DFT results

F-atom loss on electron ionization of gaseous IrF(CO)2 (products: Ir(CO)2⁺ + F + 2 e⁻); B2GP-PLYP-D3(BJ)//ωB97X-D3(BJ) (remark: not checked against measurements; a ground state's spin is unsure); 0 K thermochemical threshold energy: 13.26 eV
gas-phase dissociative attachment (e + SnF(OH)3 → OH⁻ + SnF(OH)2); B2GP-PLYP-D3(BJ)//ωB97X-D3(BJ) (remark: not checked against measurements); 0 K thermochemical threshold energy: 1.95 eV